Computed values

## ordered MoS0.5Se1.5 (P-3m1, #164)
PBE+D3(BJ) results
volume: 19 Å³ per atom

## CoCuAl5 (Cm, #8), +2.4% uniaxial strain along [010]
r2SCAN results
computed band gap: 0.0 eV

## ordered PtNiGe0.5Si1.5 (Pm, #6)
PET-OMat-S (machine-learned potential) results
lowest optical phonon at the zone centre (negative if imaginary): 74.40 cm⁻¹

## MgLaLuS4 (I4mm, #107)
MACE-MPA-0 (machine-learned potential) results
volume: 22 Å³ per atom